compound & space group & case & theory & remark & result \\
\hline
Mg4CsPAs2 & No. 123 & - & r2SCAN meta-GGA & - & low-frequency dielectric constant 12.2 \\
Sn2Co & No. 225 & (001) biaxial strain, ε = +1% & MACE-MPA-0 (machine-learned potential) & - & lowest Γ-point phonon frequency excluding acoustic modes (imaginary reported as negative) 139.7 1/cm \\
YClBr2 & C2/m & +1.5% biaxial strain in the (001) plane & DD-r2SCANH & - & calculated lowest direct bandgap 7.129 eV \\
CaSbO2Cl & No. 11 & (001) biaxial strain, ε = -1% & evGW@r2SCAN & - & calculated energy band gap 5.59 eV \\
SnPb2SSe2 & No. 164 & - & r2SCAN+rVV10 & - & calculated energy band gap 0.17 eV \\
GaNi2Nd2 & No. 71 & - & MVS & - & net magnetic moment μ 1.26 μB per atom \\
Bi2La3Te & No. 71 & - & GGA-PBEsol & without LO-TO splitting & highest Γ-point phonon frequency 135 1/cm \\
InAl2As2Bi & No. 156 & - & mTASK & - & electron band mass 0.08 m₀ \\
ErPtBi & F-43m & - & DFT-LDA & - & N(E) within ~0.2 eV of EF 4.455 states/eV per atom; mean magnitude of the group velocity on the Fermi surface 0.414 10⁵ m/s; DOS spin polarization near EF -94.86 %; maximum site-projected spin moment 2.689 Bohr magnetons \\
Al3Ir2 & No. 164 & - & MACE-MPA-0 (machine-learned potential) & - & lowest Γ-point phonon frequency excluding acoustic modes (imaginary reported as negative) 127.8 1/cm \\
RbC & No. 71 & - & MACE-MPA-0 (machine-learned potential) & - & volume 29.3 Å³/atom \\
TiWSiGe3 & No. 5 & - & HSE06 hybrid DFT & - & calculated energy band gap 0.00 eV \\
In3Ru6TaZr2 & No. 65 & - & rev-vdW-DF2 & - & N(E) within ~0.4 eV of EF 0.527 states/eV per atom \\
ZnSiO3 & No. 72 & - & HSE12s & - & calculated energy band gap 5.79 eV \\
ZrMnCoGe & F-43m & +3% biaxial strain in the (001) plane & GGA-PBEsol & - & lowest Γ-point phonon frequency excluding acoustic modes (imaginary reported as negative) 169.2 1/cm \\
ordered Ga0.25In0.75As & No. 31 & - & PET-OMAD-S (machine-learned potential) & - & volume 26.8 Å³/atom \\
PdCoZr4 & No. 97 & - & GGA-PBEsol & - & calculated energy band gap 0.00 eV \\
ZnAg2SiSe2S2 & No. 5 & - & optPBE-vdW & - & volume 23.3 Å³/atom \\
InGa3As4 & P-4m2 & - & PET-MAD-S 1.6 (machine-learned potential) & - & formation energy -0.41 eV/atom \\
CdAgSr2 & No. 38 & - & HSE06 hybrid DFT & without LO-TO splitting & highest Γ-point phonon frequency 114 1/cm \\
ZnO & No. 186 & +1% (11-20) biaxial strain, out-of-plane dimension fixed & r2SCAN meta-GGA & - & elastic strain energy 2.389 meV per atom; ⟨σ∥⟩ (tension positive) 3.182 GPa \\
Zr2Hf2C & No. 123 & - & HSE06 hybrid DFT & - & calculated energy band gap 0.00 eV \\
CuSrGe & No. 194 & - & r2SCAN meta-GGA & - & phonon-limited in-plane resistivity ρab at room temperature 17.97 μΩ cm; c-axis resistivity due to electron-phonon scattering at room temperature 456.4 μΩ cm; λ 0.425; electron mean free path (EMFP) at room temperature 6.335 nm \\
ZnAgCuGeS4 & No. 82 & - & PET-OMAD-S (machine-learned potential) & without LO-TO splitting & highest Γ-point phonon frequency 357 1/cm \\